{"compound": "PtAl2", "space_group": "Fm-3m", "system": "solute Pd atoms, rich limits set by the pure elements or spontaneous vacancies, ignoring other compounds", "method": "optB86b-vdW on r2SCAN geometries", "remark": "the same calculation in r2SCAN missed its lab check", "Q (V_Al mechanism, equilibrium, Pt-rich, from the most stable site) [eV]": 1.86, "Q (V_Al mechanism, equilibrium, Al-rich, from the most stable site) [eV]": 6.01}